SnGe₇Te₈ (#160), (01-15) facet, terminated by 4 Te, with 4 Ge beneath and, on the other side, Sn-terminated, with 3 Ge beneath
functional: r2SCAN+rVV10
mean surface energy γ: 0.36 J/m^2
half the trace of the mean surface stress tensor (tensile positive): 0.3 N/m

K₂GeAs₂ (#72), point defect Sb(Ge)
functional: r2SCAN+rVV10 with HSE06 band edges
number of singly occupied orbitals in the +1 charge state: 0.00
number of singly occupied orbitals in the 0 charge state: 1
number of singly occupied orbitals in the -1 charge state: 0.00

SrHfSi3O9 (P-6c2), Gd on Sr's site
functional: r2SCAN with HSE06 band edges
non-4f unpaired-electron count for net charge +1: 0.00
non-4f unpaired-electron count for net charge 0: 1

BaMgH4 (Cmcm), (001) surface, ending in half a plane of H over BaMgH
functional: r²SCAN
energy of the lowest unoccupied surface state below the CBM: 0.12 eV
direction-averaged surface stress (tensile positive): 0.1 N/m

HfZrO4 (Pc), La on Hf's site next to Sr on Hf's site, an ordered alloy
functional: r²SCAN
remark: the host may rearrange around La_Hf–Sr_Hf(+1); the host may rearrange around Sr_Hf(+1)
binding energy Eb (La(Hf)× + Sr(Hf)• -> (La(Hf)-Sr(Hf))•, energy released on pairing): 0.17 eV

PoO2 (Fm-3m), Cl on O's site
functional: r2SCAN with HSE06 band edges
(+/0) defect level below the bottom of the conduction band: 0.00 eV

FeCo₁₋ₓSiₓ (x = 0.767) (#221), disordered solid solution
functional: r²SCAN
average magnitude of the local Fe spin moment (atomic spheres): 0.87 μB
average magnitude of the local Co spin moment (atomic spheres): 2.14 μB

TlThTe2Br (P21/m)
functional: r2SCAN+rVV10
mean atomic volume: 38.8 Å³/atom

Heusler Fe₂TiSn, (100) facet, terminated by half a plane of Fe, with TiSn beneath
functional: r²SCAN
work function Φ: 3.92 eV

Na₆MgS₄ (#186), vanadium substituting for Mg
functional: r2SCAN with HSE06 band edges
E_ZPL (hole capture, initial charge 0): 2.69 eV
lattice relaxation energy for hole capture by the 0 charge state: 0.73 eV
average phonon energy for hole capture in charge state 0: 37 meV
Huang–Rhys factor (lower bound) for hole capture in the 0 charge state: 19.8
ΔEb (classical, nonradiative hole capture, q = 0): 1.32 eV
luminescence peak if a centre of charge 0 captures a hole radiatively: 1.96 eV

ZrNb₂C₂ (#71), (103) facet, Nb-terminated, with ZrC₂ beneath
functional: r²SCAN
surface energy γ: 2.15 J/m^2

AgZn2InTe4 (I-42m), In vacancy, in the growth that favours it most
functional: r2SCAN+rVV10 with HSE06 band edges
remark: further charges may be stable
formation energy at the VBM for charge state +1: 1.85 eV
formation energy at the VBM for charge state 0: 1.86 eV
formation energy at the VBM for charge state -2: 2.92 eV
formation energy at the VBM for charge state -3: 4.03 eV

C₁₆H₁₂K₂O₆ (#14), point defect V(H), site 4e at 0.19 0.71 0.24, in equilibrium with the phases into which the crystal would decompose
functional: r2SCAN+rVV10 with HSE06 band edges
formation energy ΔEf with the Fermi level at the center of the bandgap: 2.27 eV

LaIrSi3 (I4mm), neutral Ir vacancy, Ir-rich
functional: r²SCAN
energy of formation with atoms fixed at their unrelaxed positions: 4.19 eV
change in total magnetization: 0.0 μB

MoₓNb₁₋ₓSi₂ (x = 0.476) (#180), disordered solid solution
functional: r²SCAN
mean Mo–Si NN distance: 2.65 angstrom
mean Nb–Si NN distance: 2.67 angstrom

Ba₂LaInTe₅ (#36), (010) facet, Te-terminated, with Te beneath
functional: r2SCAN+rVV10
outward displacement of the outermost Te atoms relative to the slab centre: -0.04 angstrom

V3Fe (Pm-3n), Fe and V on each other's sites, charge: 0
functional: r²SCAN
antisite pair formation energy (nearby sites): 0.81 eV

BaZr0.238Sn0.762O3 (Pm-3m), random alloy
functional: r²SCAN
mean Zr–O NN distance: 2.09 angstrom
mean Sn–O NN distance: 2.07 angstrom

ZnGa₂S₄ (#111), point defect V(S)
functional: r2SCAN with HSE06 band edges
emission linewidth at room temperature for electron capture by the +2 charge state: 0.53 eV

MnFeGe (P-3m1), dilute V solute
functional: r²SCAN
remark: it replaces Mn; with a chemical potential of -0.34 eV for the replaced atom
solution energy relative to the elemental solute: -0.58 eV

hexagonal GeO₂, N(O)-Hᵢ associate
functional: HSE
binding energy Eb (N(O)• + Hᵢ• -> (N(O)-Hᵢ)••, energy released on pairing): -0.67 eV
binding energy Eb (N(O)× + Hᵢ• -> (N(O)-Hᵢ)•, energy released on pairing): 0.68 eV
binding energy Eb (N(O)′ + Hᵢ• -> (N(O)-Hᵢ)×, energy released on pairing): 2.81 eV

CdInAsS (R3m), (01-18) surface, ending in CdInAsS over CdInAsS, from the bulk band edges
functional: r2SCAN+rVV10
ionization potential: 5.43 eV

cubic perovskite SrSiO₃, point defect V(Si)
functional: HSE
(+/0) defect level above the top of the valence band: 0.60 eV
(+/0) defect level below the bottom of the conduction band: 4.11 eV
(0/3−) defect level above the top of the valence band: 1.14 eV
(0/3−) defect level below the bottom of the conduction band: 3.58 eV
(3−/4−) defect level above the top of the valence band: 1.36 eV
(3−/4−) defect level below the bottom of the conduction band: 3.35 eV

Cd₃BeSe₄ (#215), point defect V(Cd)
functional: r2SCAN+rVV10 with HSE06 band edges
remark: further charges may be stable
ZPL energy for electron capture by the -1 charge state: 1.00 eV
Franck–Condon relaxation energy on electron trapping by the -1 charge state: 0.41 eV
average phonon energy for electron capture in charge state -1: 27 meV
Huang–Rhys factor S (lower bound, electron capture, q = -1): 15.2
classical electron capture barrier for charge state -1: 0.21 eV
peak photon energy emitted if electron capture by the -1 charge state is radiative: 0.59 eV